Compound, Symmetry, Case, Theory, Surface energy per unit area [J m⁻²]
scandium gold oxide (Sc3AuO), Imma, (0 1 0)-oriented surface, r²SCAN, 1.61